Q: What does r2SCAN+rVV10 give for TlBaNbS4 [Pnma]?
A: The 6s orbital population per Tl atom (occupied states) is 1.9, the occupied Tl 6s band center relative to the valence band maximum is -3.90 eV, the 6p orbital population per Tl atom (occupied states) is 0.8, the 5p orbital population per Ba atom (occupied states) is 6.0, the occupied Ba 5p band center relative to the valence band maximum is -11.97 eV and the 4d orbital population per Nb atom (occupied states) is 3.9.

Q: What does DFT-r2SCAN give for TiCrB2 [Amm2]?
A: The wavelength of the dip in reflectivity is 520 nm and the minimum reflectance of the dip is 45 %.

Task: estimate the DFT-r2SCAN result for Hf4AlP [P4/mcc].
Answer: N(EF) including spin-orbit coupling 0.39 per eV per atom and cohesive energy per atom with spin-orbit coupling (SOC) 5.89 eV/atom

Task: estimate the DFT-r2SCAN result for Sr2ZnRhO6 [Fm-3m].
Answer: enthalpy of formation -1.89 eV/atom

Q: What does DFT-HSE06 give for Li4NI [Pbcm]?
A: The theoretical band gap is 2.81 eV.

Q: What does DFT-r2SCAN give for Ca2H2(CN2) [P-3m1]?
A: The atomic volume is 13.9 Å^3/atom.

Task: estimate the DFT-r2SCAN result for Ca5Au2Cd [I4/mcm].
Answer: (ρλ)_max (worst transport axis) 24.3 ×10⁻¹⁶ Ω m²

Q: What does DFT-r2SCAN give for Ta2WFe [P4/mmm]?
A: The distance between the nearest tantalum and iron atoms is 2.71 Å and the distance between the nearest tantalum and tungsten atoms is 2.76 Å.

Task: estimate the DFT-r2SCAN result for Na3Sc3TiS8 [R-3m].
Answer: me* 1.70 m₀

Task: estimate the r2SCAN+U+rVV10 result for Na2TlVBr6 [P1].
Answer: μ_V 1.87 μ_B

Q: What does DFT-r2SCAN give for Ca3CrN4 [Pnma]?
A: The electron effective mass along the a axis is 1.4 m₀, the c-axis electron effective mass is 2.0 m₀ and the electron effective mass along b is 2.7 m₀.

Task: estimate the DFT-r2SCAN result for MgGaSn4 [P21/c].
Answer: bare Drude plasma energy 5.90 eV, minimum unscreened ħω_p over polarizations 4.88 eV, first (lowest) plasmon energy 13.30 eV, plasmonic quality factor −ε1/ε2 at 633 nm 1.2, fraction of incident sunlight absorbed by an opaque specimen 17 % and luminous transmittance of a 10 nm thick film 12 %

Q: What does DFT-r2SCAN give for KZn2Ge2 [I4/mmm]?
A: The 4p orbital population per Ge atom (occupied states) is 3.6 and the normalized first moment of the occupied Ge 4p projected density of states about EF is -2.57 eV.

Task: estimate the DFT-HSE06 result for Tl3Mn2USe6 [C2/m].
Answer: theoretical direct band gap 1.27 eV

Q: What does r2SCAN+U give for MnP3O9 [Cc]?
A: The stiffness coefficient c44 is 22.0 GPa, the stiffness coefficient c55 is 41.9 GPa, the stiffness coefficient c66 is 33.8 GPa, the stiffness coefficient c15 is -18.7 GPa, the stiffness coefficient c25 is 0.5 GPa and the stiffness coefficient c35 is -3.5 GPa.

Task: estimate the r2SCAN+rVV10 result for K3PmSm2Se6 [C2/m].
Answer: electron effective mass along b 0.46 m₀, electron effective mass along the a axis 0.46 m₀ and effective electron mass along c* 0.72 m₀

Q: What does DFT-r2SCAN give for the 155Gd Mössbauer effect in Gd2TiO5 [Pnma]?
A: The average Mössbauer isomer shift (IS) referenced to a source in a matrix of SmPd3 is 0.53 mm/s.

Task: estimate the r2SCAN+rVV10 result for Rb2NaNpSe4 [P2/m].
Answer: theoretical direct band gap 0.73 eV and theoretical Eg (with SOC) 0.55 eV

Q: What does DFT-r2SCAN give for LiAmSe2 [R-3m]?
A: The theoretical Eg (with SOC) is 0.00 eV.

Task: estimate the DFT-HSE06 result for LaCo3 [Pmmn].
Answer: theoretical band gap 0.00 eV

Task: estimate the DFT-r2SCAN result for CaMgSi2O6 diopside.
Answer: mean Bader basin volume V_Bader of Ca 11.6 Å^3, mean Bader basin volume V_Bader of Mg 4.5 Å^3, mean Bader basin volume V_Bader of Si 2.8 Å^3 and mean Bader basin volume V_Bader of O 14.7 Å^3

Q: What does DFT-r2SCAN give for V7W6 [R-3m]?
A: The mean Bader basin volume V_Bader of V is 11.0 Å^3 and the mean Bader basin volume V_Bader of W is 18.6 Å^3.

Task: estimate the DFT-r2SCAN result for BaBi2F8 [C2/m].
Answer: 5p orbital population per Ba atom (occupied states) 6.0, occupied Ba 5p band center relative to the valence band maximum -9.95 eV, 6s orbital population per Bi atom (occupied states) 1.9, occupied Bi 6s band center relative to the valence band maximum -7.19 eV, 6p orbital population per Bi atom (occupied states) 0.9 and occupied Bi 6p band center relative to the valence band maximum -4.21 eV

Q: What does r2SCAN+rVV10 give for KPdH2Cl8 [P-1]?
A: The energy above hull (E_hull) is 79 meV per atom, the cohesive energy is 2.53 eV/atom and the crystal density is 2.59 g/cm^3.